Computed values

According to r2SCAN+rVV10, SiH(NMe2)3 adsorbed on fluorinated bixbyite In2O3(111), with 3.4 bridging F per nm² (coverage 0.56 per nm², intact) (remark: at best metastable, as a reacted form is lower in r2SCAN+rVV10; a bond of the surface opens) has a length of the shortest adsorbate-to-surface N-In bond of 2.33 Å, a length of the shortest adsorbate-to-surface Si-F bond of 1.79 Å, a maximum change in Si–N bond length upon adsorption of 0.162 Å, a maximum change in C–N bond length upon adsorption of 0.046 Å and a maximum change in Si–H bond length upon adsorption of 0.019 Å.